[LDA] AlGaLaPd(11-20) [#160], 8.5 Å film: work function Φ = 3.9 eV
[r2SCAN] O3SnTi, Vac_Ti (q = 0) in a sheet, 30-atom cell (remark: doubtful): E_vac − E_VBM = 5.9 eV
[r2SCAN] Nb6Mo5Al [C2/m], Sc substituting for Nb (next to 2 Al, 6 Mo and 6 Nb), 1 in 12: lattice constant a = 7.905 angstrom, lattice constant b = 13.75 angstrom, cell parameter along the c axis = 4.533 angstrom, mean dopant-site bond length (CN = 14) = 3.001 angstrom, relative change in volume per atom = 0.470 %
[HISS] Al3In3N4P2 [#1], Ge_P (next to 4 Al), 1 in 4: calculated highest occupied to lowest unoccupied eigenvalue gap = 0.000 eV
[optB86b-vdW] SnTi2 [#194] (remark: doubtful: the average over energy may be far from the value at the Fermi level itself, and can even change the other way): DOS within ~0.4 eV of EF = 0.942 states/eV per atom
[PBEsol] B3Co4 [#15], Vac_B (q = 0) (10-fold site), 42-atom cell: DOS within ~0.4 eV of EF = 1.040 states/eV per atom, DOS spin polarization near EF = -31.21 %, cell spin magnetic moment = 9.624 Bohr magnetons, largest on-site spin moment = 0.902 Bohr magnetons
[r2SCAN] Cu4Sc3Sn2 [#157], Vac_Sc (q = 0), 27-atom cell, from the pure elements: E_f = 2.6 eV
[r2SCAN+D3(BJ)] Sn2BiSbSe5 [Cm]: calculated highest occupied to lowest unoccupied eigenvalue gap = 0.021 eV
[PBEsol] platinum pernitride(001) [#205], 7.2 Å film: calculated bandgap energy = 0.0 eV
[mBEEF] Pd2Pt6W [#71]: DOS within ~0.4 eV of EF = 0.858 states/eV per atom
[HSEsol] Ge2MoSi6W3 [#12]: DOS within ~0.4 eV of EF = 0.079 states/eV per atom
[HISS] potassium hexafluoronickelate(IV) [#225], (110) facet, 5.7 Å film (remark: doubtful: it includes the strain energy of another functional's geometry): E_surf = 0.2 J m⁻²